First-principles data

a hexagonal Ca-Pd-Al compound CaPd2Al3(11-21) slab (space group P6/mmm) was studied in DFT (r2SCAN), where its specific surface energy equals 1.3 J/m^2.
orthorhombic Ra5Ga6O14 (radium gallium oxide) (space group Cmc2_1) was studied in DFT (r2SCAN), where its separation between the STH level and the top of the valence band equals 1.75 eV, its hole self-trapping energy equals 0.74 eV and its depth of the small hole polaron state localised on oxygen equals 1.75 eV.
Within DD-RSH-CAM with spin-orbit coupling, GaAl4Sb5 (space group Imm2) is found to have a calculated energy band gap of 1.4 eV. As measured, Al0.8Ga0.2Sb (alloy, F-43m) has a band gap of 1.49 eV (300 K, cast ingot, p-type 8.6e17 to 2.8e18 cm-3, optical).
ilmenite-type ZnGeO3 (space group R-3) was studied in hybrid DFT (HSE06), where its calculated energy band gap equals 4.4 eV.